{"formula": "ScFe", "sg": "C2/m", "xc": "r²SCAN", "remark": "the magnetic order is undecided", "site magnetic moment (max.) [Bohr magnetons]": 2.58, "abs((N_↑ − N_↓)/(N_↑ + N_↓)) at EF [%]": 8, "min(E_non-FM) − EFM [meV per magnetic atom]": 1}
{"formula": "Ag4NiTe4", "sg": "P21/m", "xc": "r2SCAN+rVV10", "net magnetization [Bohr magnetons per atom]": 0.0}
{"formula": "Cd7Fe23O40", "sg": "P1", "xc": "r2SCAN+U", "theoretical electronic band gap [eV]": 0.8}
{"formula": "Sr2CuTaO6", "sg": "R-3", "xc": "PBE0", "theoretical electronic band gap [eV]": 3.3}
{"formula": "Ba2Mn5N5", "sg": "I4/m", "xc": "r²SCAN", "K0 [GPa]": 67}
{"formula": "RbLi(NO3)2", "sg": "P-4m2", "xc": "r²SCAN", "net magnetization [Bohr magnetons per atom]": 0.0}
{"formula": "VAs", "sg": "P63/mmc", "xc": "r2SCAN+rVV10", "site magnetic moment (max.) [Bohr magnetons]": 1.53, "saturation magnetic polarisation Js [T]": 0.00, "abs((N_↑ − N_↓)/(N_↑ + N_↓)) at EF [%]": 0.00, "min(E_non-FM) − EFM [meV per magnetic atom]": -94.4}
{"formula": "Co2C", "sg": "Pnnm", "xc": "r²SCAN", "crystallographic density Dx [g/cm³]": 7.98, "energy relative to competing phases [meV atom⁻¹]": 251, "E_coh per atom [eV atom⁻¹]": 5.44, "D(EF) [per eV per atom]": 0.46, "expt.": "density = 7.67 g/cm³ (X-ray density)"}